Q: What does PBEsol on HSE06 geometries give for a defect pair of hafnium incorporated on the aluminum sublattice and hafnium incorporated on the aluminum sublattice in AlN (Q = -1, S = 1/2, point group ~Cs)?
A: The net spin on all the Al atoms is 0.23 electrons, the net spin on all the Hf atoms is 0.50 electrons and the net spin on all the N atoms is 0.27 electrons.

Q: What does RPBE on rescaled r2SCAN geometries give for a free-standing 1.24 nm diameter [100] nanowire of TaAs (I41md) (24 atoms per repeat, as Ta12As12, 300 K, current along the wire) (remark: not checked against measurements; partly reconstructed from the ideal cut)?
A: The ballistic conductance (Fermi level shifted by -0.1 eV) is 2.42 G₀, the ballistic conductance (Fermi level shifted by +0.1 eV) is 2.95 G₀ and the ballistic conductance (Fermi level shifted by +0.2 eV) is 4.01 G₀.

Task: estimate the PBEsol on r2SCAN geometries result for osmium incorporated on the aluminum sublattice in TiAl3 (#139) (most stable of the symmetry-inequivalent sites, chemical-potential limits from the pure elements or the onset of spontaneous vacancies, other compounds neglected) (remark: not checked against measurements).
Answer: solution energy (Ti-rich, Os from bulk Os) 0.05 eV and solution energy (Al-rich, Os from bulk Os) 0.59 eV

Task: estimate the hybrid DFT (HSE06) result for Na on Al's site in α-Al2O3 (R-3c) (net spin 2 μB at charge +2 and 3 μB at charge +1, in a metastable form at charge +1) (remark: the spin is unsure).
Answer: mass-weighted displacement ΔQ between the charge states (+2/+1) 2.96 amu^½ Å and largest displacement of an atom between the charge states (+2/+1) 0.44 Å

Q: What does ωB97M-V/SMD//B3LYP-D4 give for the wet-chemical oxidation of the Si-H bond in a Si(SiH3)3-H cluster representing silicon by aqueous HO2⁻ (reactants plus 2 explicit H2O, etchant conc. 1 M, multistep oxidative route) (remark: this method missed its lab check; the change with temperature is unreliable; probably too high, as this functional overestimates saddles with a long O-O bond)?
A: The Gibbs energy barrier at 80 °C (largest rise from the reactants or any minimum reached first) is 108.1 kJ/mol and the log10 of the Eyring rate per bond in s⁻¹ (80 °C, 1 mol/L of etchant) is -3.1.

Q: What does LAK ΔSCF on r2SCAN geometries give for a Ti atom (bonded to 1 H at 2.03 Å, 2 C at 2.10 to 2.11 Å and 2 Al at 2.80 to 2.96 Å; bonded to the added H; 4.1 Å into the electrode from the electrode's other outer plane) at interstitial H (4.1 Å into the electrode from the electrode's outer plane) in a stack of Ti3AlC(001)/monoclinic HfO2(001)/Ti3AlC(001) (remark: atoms' shifts narrowly missed their lab check; one small model of the interface; the stack's own moments are left out)?
A: The core-level Ti 2p binding-energy shift (relative to the same atom without the defect) is -0.04 eV.

Q: What does r2SCAN+rVV10 give for a free-standing rock-salt (Fm-3m) MgO(100) slab with 7 cation layers (3×3 cell with bare faces: 1 Zn substituted for Mg, 79 Å² cell, dopant layer = outermost cation layer) (remark: not checked against measurements)?
A: The mean effective coordination number of Zn is 5.0, the mean bond length of Zn is 2.111 Å, the mean Bader charge of Zn is 1.26 e and the mean change in the bond vectors far from the dopants is 0.00 Å.

Task: estimate the r2SCAN ΔSCF on r2SCAN+rVV10 geometries result for a C atom (bonded to 3 H and N; one of 8 alike) of intact adsorbed Sn(NMe2)4 on Cu(111) (clean surface) (adsorption density 0.67 nm⁻²) (remark: its lab check passed, but had no case like this; partly dissociated, with a bond stretched by over 18%; at best metastable, as a reacted form is lower; a charge-transfer final state, so the main line may lie higher).
Answer: core-level C 1s binding energy (from the Fermi level, calibrated to one measured line) 285.18 eV

Task: estimate the r2SCAN+rVV10 result for a top Co atom (originally bonded to 5 O) carrying 2 Cl and 1 PMe3 (the surface has 2 H on its O atoms) on clean CoO(100) (in-plane supercell area: 1.42 nm2) (remark: includes a rearrangement of the surface).
Answer: Bader charge of the Co atom 1.01 e, total Bader charge of the ligands -1.19 e, outward displacement of the Co atom 1.28 Å, length of the Co atom's shortest bond to the surface 2.02 Å and number of the Co atom's remaining bonds to the surface 2

Q: What does RPBE//r2SCAN+rVV10 give for the etch step (*Si)2SnF2 → the surface without it + SnF2(g) (SnF2 leaving; once the site has reacted with 1 F2; Sn in place of the reacting Si atom) on Si(100)-(2×1), with one F on each dimer atom (1.18 nm² cell) (remark: r2SCAN+rVV10 missed its lab check on barriers; a higher saddle may lie on the way; the saddle covers only a later part of the step; the saddle may be that of another motion)?
A: The activation barrier is 0.51 eV and the overall barrier (largest rise from any state to a later one, desorption included) is 0.62 eV.

Q: What does hybrid DFT (HSE06) give for gold incorporated on the zinc sublattice in ZnSe (spin magnetic moments of 1 and 0 μB in charge states 0 and -1, respectively)?
A: The transition level above valence band (0/-1) is 0.70 eV and the transition level below conduction band (0/-1) is 1.72 eV.
Measurements on ZnSe (F-43m) find a defect level above the valence band of 550 meV (for Au, acceptor).

Q: What does r2SCAN on HSE06 geometries give for nickel incorporated on the silicon sublattice in 3C-SiC (#216) (3C polytype, charge 0, spin 1, about Cs symmetry, nucleus: C with 3 Si at 1.86 to 1.87 Å and 1 Ni at 1.96 Å, 1.96 Å from the atom with the most spin, mean of 2 alike) (remark: in a test radical the isotropic part was over 25% off the all-electron value)?
A: The isotropic ¹³C hyperfine coupling a is 29.0 MHz and the axial ¹³C hyperfine coupling b (A∥ = a + 2b) is 10.6 MHz.

Q: What does rev-vdW-DF2 give for an ordered monolayer of the sulfonic acid C4H10O3S (R-SO3H → RSO3* + ½ H2, R = butyl) on unmodified nickel (111) (packing density 3.85 molecules/nm², 1 per supercell) (remark: not checked against measurements)?
A: The reaction energy per molecule (from the uncoated surface and the gas, negative if favourable) is -1.28 eV, the reaction energy per area (from the uncoated surface and the gas, negative if favourable) is -4.9 eV/nm² and the work function of the uncoated surface is 5.37 eV.

Q: What does HISS give for one added water molecule (whole or as two hydroxyls) in amorphous In-Ga-Zn oxide (In:Ga:Zn = 1:1:4) (Fermi level at the conduction band minimum, against water vapour) (remark: a learned potential made the glass; not checked against measurements, and a related check on crystals missed; without dispersion)?
A: The standard deviation over sites beside voids of the formation energy (charge 0, as a whole molecule) is 0.50 eV.

Task: estimate the RPBE + harmonic transition-state theory on rescaled r2SCAN geometries and vibrations result for interstitial oxygen diffusion in CoSi2 (#225) (O2 atmosphere at 1 bar, treated as a dilute solid solution with no compound precipitation) (remark: not checked against measurements; one saddle of the network is mostly a move of host atoms, with an assumed prefactor; one hop wasn't confirmed by a DFT saddle, so a barrier may be higher; beyond the dilute limit, so only a formal value).
Answer: log10 of the permeability in atoms/(m s) (100 °C) 12.8, log10 of the permeability in atoms/(m s) (400 °C) 15.3 and log10 of the permeability in atoms/(m s) (800 °C) 16.5

Q: What does DD-PBE0 on HSE06 geometries give for gold incorporated on the tin sublattice in tetragonal rutile SnO2 (charge -1, spin 1, about D2h symmetry, nucleus: Sn with 6 O at 2.02 to 2.07 Å, 3.72 Å from the atom with the most spin, mean of 4 alike) (remark: the ground state is unsure)?
A: The net spin on the atom (in its Voronoi cell) is 0.003 electrons.